Calculated properties

Task: estimate the vdW-DF3-opt1 result for Y₂AlBN₄ (space group P6̄m2).
Answer: average DOS within approximately ±0.2 eV of the Fermi level 0.530 states/eV per atom

Q: What does LDA give for Li₂MgSn (space group F4̄3m)?
A: The average DOS within approximately ±0.2 eV of the Fermi level is 0.066 states/eV per atom.

Task: estimate the r2SCAN result for Fe₃Sn₂Ge (space group P6/mmm) (magnetic ordering: UUD) (remark: doubtful).
Answer: average DOS within approximately ±0.2 eV of the Fermi level 0.696 states/eV per atom and relative energy ΔE (FM start = 0) 319.5 meV per Fe atom

Q: What does r2SCAN+D3(BJ) give for CuAgIrBr₆ (space group R3)?
A: The average DOS within approximately ±0.2 eV of the Fermi level is 0.688 states/eV per atom, the spin polarisation in the vicinity of the Fermi level is -77.08 % and the max. atomic spin moment ms is 0.387 μ_B.

Q: What does v2-sregTM give for Si₂CSn (space group Pmm2) (remark: doubtful: the average over energy may be far from the value at the Fermi level itself, and can even change the other way)?
A: The average DOS within approximately ±0.2 eV of the Fermi level is 0.417 states/eV per atom.

Task: estimate the r2SCAN result for CrRh₄NiAl₂ (space group P4/mmm) (using the CrRh₄NiGa₂ cell parameters).
Answer: average DOS within approximately ±0.2 eV of the Fermi level 0.873 states/eV per atom, spin polarisation in the vicinity of the Fermi level -5.89 % and max. atomic spin moment ms 2.860 μ_B

Q: What does r2SCAN give for CoCuInSb (space group P2/m) (under uniaxial strain of +0.8% in the [010] direction)?
A: The average DOS within approximately ±0.2 eV of the Fermi level is 0.473 states/eV per atom, the elastic strain energy is 0.380 meV atom⁻¹ and the tension-positive uniaxial stress is 0.992 GPa.

Task: estimate the r2SCAN result for YSc₂InAs (space group P4/mmm).
Answer: average DOS within approximately ±0.2 eV of the Fermi level 0.496 states/eV per atom

Task: estimate the MS-PBEl result for Sc₃RuIr₂Al₃ (space group P6̄2m) (remark: doubtful).
Answer: average DOS within approximately ±0.2 eV of the Fermi level 0.750 states/eV per atom

Task: estimate the HSE06 result for Nb₄W₅ (space group I4/mmm) (+3.6% axial strain along [110] at fixed cross-section).
Answer: average DOS within approximately ±0.2 eV of the Fermi level 0.522 states/eV per atom, elastic strain energy 21.87 meV atom⁻¹ and tension-positive uniaxial stress 11.38 GPa

Q: What does r2SCAN give for ZrAgAl (space group P6̄2m)?
A: The average DOS within approximately ±0.2 eV of the Fermi level is 0.350 states/eV per atom, the Voigt–Reuss–Hill shear modulus is 58.64 GPa, the E_Hill is 151.6 GPa, the single-crystal elastic constant C11 is 189.5 GPa, the single-crystal elastic constant C12 is 79.29 GPa and the single-crystal elastic constant C13 is 95.71 GPa.

Task: estimate the AM05 result for La₂Ni₂SnSiN₂ (space group P4mm).
Answer: average DOS within approximately ±0.2 eV of the Fermi level 0.465 states/eV per atom

Q: What does r2SCAN give for Ba₂IrAu (space group R3m) (+2.4% biaxial strain parallel to (0001), zero out-of-plane strain) (remark: doubtful: the average over energy may be far from the value at the Fermi level itself, and can even change the other way)?
A: The average DOS within approximately ±0.2 eV of the Fermi level is 0.671 states/eV per atom.

Q: What does WC give for Mg₄La₂PtZn (space group Amm2)?
A: The average DOS within approximately ±0.2 eV of the Fermi level is 0.643 states/eV per atom.

Q: What does SCAN give for MgLaNi₂Bi₂ (space group P3̄m1)?
A: The average DOS within approximately ±0.2 eV of the Fermi level is 0.530 states/eV per atom.

Q: What does r2SCAN+SOC give for VPb (space group P2₁3)?
A: The average DOS within approximately ±0.2 eV of the Fermi level is 0.756 states/eV per atom.

Task: estimate the HSE06 result for Cd₄Sb₂Te (space group I4/mmm).
Answer: average DOS within approximately ±0.2 eV of the Fermi level 0.430 states/eV per atom

Task: estimate the r2SCAN result for La3Ag2NiSn3 (space group P-62m).
Answer: average DOS within approximately ±0.2 eV of the Fermi level 0.654 states/eV per atom, Voigt–Reuss–Hill shear modulus 31.68 GPa, E_Hill 82.62 GPa, single-crystal elastic constant C11 107.0 GPa, single-crystal elastic constant C12 45.77 GPa and single-crystal elastic constant C13 56.18 GPa

Q: What does SCAN give for Au₂CdGeSe₂Te₂ (space group Fmm2)?
A: The average DOS within approximately ±0.2 eV of the Fermi level is 0.102 states/eV per atom.

Task: estimate the HSE06 result for Ir₄Cd₃Si (space group I4/mmm).
Answer: average DOS within approximately ±0.2 eV of the Fermi level 0.231 states/eV per atom, Voigt–Reuss–Hill shear modulus 57.30 GPa, E_Hill 157.0 GPa, single-crystal elastic constant C11 318.8 GPa, single-crystal elastic constant C12 137.8 GPa and single-crystal elastic constant C13 159.3 GPa

Task: estimate the LDA result for BaNiIrSi2 (space group I-4m2) (on the lattice of BaPtIrSi2).
Answer: average DOS within approximately ±0.2 eV of the Fermi level 0.602 states/eV per atom

Task: estimate the SCAN result for Zr₄MoN₄ (space group I4/m).
Answer: average DOS within approximately ±0.2 eV of the Fermi level 0.207 states/eV per atom

Q: What does r2SCAN+D4+SOC give for Ba₂Li₆In (space group P3̄m1)?
A: The average DOS within approximately ±0.2 eV of the Fermi level is 0.493 states/eV per atom.

Task: estimate the optPBE-vdW result for LaAgAuGa2 (space group P4/nmm).
Answer: average DOS within approximately ±0.2 eV of the Fermi level 0.628 states/eV per atom

Q: What does r2SCAN+rVV10 give for NbMoS₂Se₂ (space group R3m) (P = 3 GPa)?
A: The average DOS within approximately ±0.2 eV of the Fermi level is 0.458 states/eV per atom.

Task: estimate the PBEsol result for ZrNb₃Ru (space group R3m).
Answer: average DOS within approximately ±0.2 eV of the Fermi level 0.871 states/eV per atom

Q: What does SCAN give for NaZr₂Cl₆ (space group P3̄1m) (using the NaTi₂Cl₆ cell parameters)?
A: The average DOS within approximately ±0.2 eV of the Fermi level is 1.018 states/eV per atom.

Q: What does r2SCAN give for ReIr₃ (space group P6₃/mmc) (remark: doubtful)?
A: The average DOS within approximately ±0.2 eV of the Fermi level is 0.773 states/eV per atom.

Q: What does v2-sregTM give for Cu₃AsS₄ (space group I4̄2m)?
A: The average DOS within approximately ±0.2 eV of the Fermi level is 0.084 states/eV per atom.

Q: What does LDA give for IrNi₂Si₄ (space group R3̄m)?
A: The average DOS within approximately ±0.2 eV of the Fermi level is 0.306 states/eV per atom.

Task: estimate the PBEsol result for LiMnN (space group Pmn21) (on the lattice of LiFeN).
Answer: average DOS within approximately ±0.2 eV of the Fermi level 0.351 states/eV per atom, spin polarisation in the vicinity of the Fermi level -33.12 % and max. atomic spin moment ms 0.907 μ_B

Task: estimate the PBEsol result for CoCuAl (space group I4mm) (under uniaxial strain of -0.75% in the [100] direction).
Answer: average DOS within approximately ±0.2 eV of the Fermi level 0.522 states/eV per atom and average vF 3.632 10⁵ m/s